Calculations on TaGaOCl4 (P1) with rev-vdW-DF2 yield a cell length a of 3.879 angstrom, a b-axis length of 6.427 angstrom, a unit-cell parameter c of 7.068 angstrom, a density of 4.228 g cm⁻³, a mean nearest-neighbor separation of 2.340 angstrom and a mean nearest-neighbour distance of Cl of 2.396 angstrom. With DFT-HSE06, we obtain for TlBaO6I (P312, no. 149) a cell length a of 5.552 angstrom and a unit-cell parameter c of 5.615 angstrom. With DFT-r2SCAN, we obtain for an Al atom occupying a Ge lattice site (site 3 of 3) in Ge3Si (Pmc21, no. 26) (1 of 24 replaced) a cell length a of 3.942 angstrom, a b-axis length of 6.844 angstrom, a unit-cell parameter c of 6.550 angstrom, a mean dopant–neighbour distance over the 4 closest atoms of 2.442 angstrom and a ΔV_atom/V_atom of 0.357 %. With DFT-PBEsol, we obtain for Ni3CoFe3 (R3m, no. 160) a cell length a of 2.466 angstrom, a unit-cell parameter c of 42.83 angstrom, a density of 8.894 g cm⁻³, a mean nearest-neighbor separation of 2.463 angstrom and a shortest interatomic distance d_min of 2.459 angstrom. With DFT-r2SCAN, we obtain for Ti substituting for Fe in Fe2O3 (R-3c) (1 in 16) a cell length a of 4.976 angstrom, a unit-cell parameter c of 13.62 angstrom, a mean dopant–neighbour distance over the 6 closest atoms of 1.981 angstrom and a ΔV_atom/V_atom of 12.60 %. Calculations on Ir4Si5 (P21/m, no. 11) with DFT-r2SCAN yield a cell length a of 5.911 angstrom, a b-axis length of 3.622 angstrom and a unit-cell parameter c of 12.38 angstrom. Calculations on a W atom occupying a Ga lattice site in GaTi2C MAX phase (P63/mmc, no. 194) (1 of 8 replaced) with DFT-r2SCAN yield a cell length a of 3.053 angstrom, a unit-cell parameter c of 13.38 angstrom, a mean dopant–neighbour distance over the 12 closest atoms of 2.925 angstrom and a ΔV_atom/V_atom of -0.806 %. Calculations on CdMgS2 (Pmmn, no. 59) with DFT-HSE06 yield a cell length a of 3.770 angstrom, a b-axis length of 5.325 angstrom, a unit-cell parameter c of 7.564 angstrom, a density of 4.392 g cm⁻³, a mean nearest-neighbor separation of 2.623 angstrom and a shortest interatomic distance d_min of 2.597 angstrom. With DFT-r2SCAN, we obtain for GaIn3N2As2 (Amm2, no. 38) a cell length a of 3.789 angstrom, a b-axis length of 7.781 angstrom and a unit-cell parameter c of 10.89 angstrom. Calculations on a Sr atom occupying a Rb lattice site in SnHgRb2Te4 (I-42m, no. 121) (1 of 8 replaced) with DFT-PBEsol yield a cell length a of 8.619 angstrom, a unit-cell parameter c of 7.355 angstrom, a mean dopant–neighbour distance over the 10 closest atoms of 3.593 angstrom and a ΔV_atom/V_atom of -3.228 %. With DFT-HSE06, we obtain for a Si atom occupying a B lattice site in HZn2BO4 (P21, no. 4) (x_Si = 25%) a cell length a of 5.808 angstrom, a b-axis length of 4.988 angstrom, a unit-cell parameter c of 7.170 angstrom, a mean dopant–neighbour distance over the 3 closest atoms of 1.626 angstrom and a ΔV_atom/V_atom of 2.088 %. With DFT-r2SCAN, we obtain for a Sb atom occupying a Ge lattice site in HfGeO4 (P-421m, no. 113) (1 of 4 replaced) a cell length a of 4.685 angstrom, a unit-cell parameter c of 6.243 angstrom, a mean dopant–neighbour distance over the 6 closest atoms of 2.091 angstrom and a ΔV_atom/V_atom of 4.732 %. With DFT-r2SCAN, we obtain for an Au atom occupying a Zn lattice site in ZnCu2GeSTe3 (Cm, no. 8) (1 of 4 replaced) a cell length a of 8.234 angstrom, a b-axis length of 8.312 angstrom, a unit-cell parameter c of 7.091 angstrom, a mean dopant–neighbour distance over the 4 closest atoms of 2.656 angstrom and a ΔV_atom/V_atom of 0.334 %. With r²SCAN+rVV10, we obtain for a Ta atom occupying a Sb lattice site in Sb2Se2Te (R-3m, no. 166) (1 of 14 replaced) a cell length a of 4.146 angstrom, a unit-cell parameter c of 29.14 angstrom, a mean dopant–neighbour distance over the 6 closest atoms of 2.715 angstrom and a ΔV_atom/V_atom of -0.684 %. With DFT-r2SCAN, we obtain for a Fe atom occupying a Cu lattice site in CuSrO2 (Cmcm, no. 63) (1 of 8 replaced) a cell length a of 3.597 angstrom, a b-axis length of 16.15 angstrom, a unit-cell parameter c of 3.946 angstrom, a mean dopant–neighbour distance over the 4 closest atoms of 1.853 angstrom and a ΔV_atom/V_atom of 0.574 %. Calculations on Se substituting for N in ZnCN2 (C2) (1 in 16) with DFT-HSE06 yield a cell length a of 9.168 angstrom, a unit-cell parameter c of 5.360 angstrom, an average distance from the dopant site to its nearest neighbor of 1.918 angstrom and a ΔV_atom/V_atom of 4.719 %. Calculations on Ti substituting for Y (site 2 of 4) in Y6PdNi (Pmc21) (1 in 24) with DFT-r2SCAN (remark: doubtful: the cells may be in different spin or electronic states, so their differences needn't come from the stated change) yield a cell length a of 9.761 angstrom, a b-axis length of 6.383 angstrom, a unit-cell parameter c of 6.938 angstrom, a mean dopant–neighbour distance over the 2 closest atoms of 2.653 angstrom and a ΔV_atom/V_atom of -1.151 %. With DFT-HSE06, we obtain for Sb substituting for Co in CoB2O4 (C2/c) (25% Sb) (remark: not the ground state) a cell length a of 9.745 angstrom, a b-axis length of 5.741 angstrom, a unit-cell parameter c of 4.434 angstrom, a mean dopant–neighbour distance over the 6 closest atoms of 2.284 angstrom and a ΔV_atom/V_atom of 6.338 %. Calculations on KHBr2 (I4/mcm, no. 140) with DFT-r2SCAN yield a cell length a of 7.359 angstrom, a unit-cell parameter c of 8.171 angstrom, a density of 3.001 g cm⁻³, a mean nearest-neighbor separation of 2.134 angstrom and a mean interatomic distance between potassium and its 8 nearest neighbouring atoms of 3.428 angstrom. With DFT-r2SCAN, we obtain for a Pb atom occupying a Ge lattice site in β-SrGeP2O8 (1 of 4 replaced) a cell length a of 7.951 angstrom, a b-axis length of 5.151 angstrom, a unit-cell parameter c of 7.438 angstrom, a mean dopant–neighbour distance over the 6 closest atoms of 2.125 angstrom and a ΔV_atom/V_atom of 3.704 %. Calculations on HfSTe (P-3m1, no. 164) with r²SCAN+D3(BJ) yield a cell length a of 3.764 angstrom and a unit-cell parameter c of 12.80 angstrom. With DFT-r2SCAN, we obtain for a Ca atom occupying a Sn lattice site in SnAu5 (R32, no. 155) (1 of 4 replaced) a cell length a of 5.162 angstrom, a unit-cell parameter c of 14.47 angstrom, a mean dopant–neighbour distance over the 12 closest atoms of 3.007 angstrom and a ΔV_atom/V_atom of 0.845 %. With r²SCAN+D3(BJ), we obtain for TaZr2HfS8 (C2/m, no. 12) a cell length a of 24.26 angstrom, a b-axis length of 3.572 angstrom and a unit-cell parameter c of 6.206 angstrom. Calculations on Ge3Si2 (I-4m2, no. 119) with DFT-r2SCAN yield a cell length a of 3.941 angstrom and a unit-cell parameter c of 27.83 angstrom.